First-principles data

| Crystal | Symmetry | Theory | Result |
|---|---|---|---|
| trigonal hafnium niobium tin carbide Hf₃NbSn₂C₂ | P3m1, #156 | DFT-r2SCAN | stiffness coefficient c11 252 GPa; stiffness coefficient c12 101 GPa; stiffness coefficient c13 103 GPa; stiffness coefficient c33 280 GPa; stiffness coefficient c44 107 GPa; stiffness coefficient c14 -1.2 GPa |
| tetragonal zirconium cobalt silicide Zr₄CoSi | P4/mcc, #124 | DFT-r2SCAN | imaginary dielectric function ε_2 (interband only) at 0.5 eV 86; imaginary dielectric function ε_2 (interband only) at 0.75 eV 61; imaginary dielectric function ε_2 (interband only) at 1 eV 41; imaginary dielectric function ε_2 (interband only) at 1.25 eV 33; imaginary dielectric function ε_2 (interband only) at 1.5 eV 25; imaginary dielectric function ε_2 (interband only) at 2 eV 22 |
| Sc6ZnP2 | P-62m | DFT-r2SCAN | imaginary dielectric function ε_2 (interband only) at 3 eV 8.9; imaginary dielectric function ε_2 (interband only) at 5 eV 8.4 |
| tetragonal barium plutonium fluoride BaPuF₅ | P4/mmm, #123 | DFT-r2SCAN | electron band mass 38.00 m₀ |
| tetragonal La-Mg compound La₃Mg₂ | I4/mmm, #139 | DFT-r2SCAN | shortest La–Mg bond length 3.43 Å |
| cubic Nb-Fe-Rh-Ga compound NbFeRhGa | F4̄3m, #216 | DFT-r2SCAN | formation energy per atom -0.40 eV/atom |
| triclinic C₂₅H₂₅BrO₅ | P1, #1 | r²SCAN+rVV10 | valence-band separation E_v1 − E_v2 0.06 eV |
| cubic silver zirconium telluride Ag₃ZrTe₄ | P4̄3m, #215 | r²SCAN+rVV10 | silver electric field gradient (V_zz) -2.90 ×10²¹ V/m²; asymmetry parameter of the electric field gradient at Ag 0.00; zirconium electric field gradient (V_zz) 0.00 ×10²¹ V/m²; tellurium electric field gradient (V_zz) -21.0 ×10²¹ V/m²; asymmetry parameter of the electric field gradient at Te 0.00 |